formula & case & measured & theory & calculated band gap [eV] \\
\hline
6H-SZn & (10$\bar{1}$0) face, 10.9 Å film & bulk SZn (6H, P63mc): band gap = 3.84 eV & GGA-PBEsol & 0.98 \\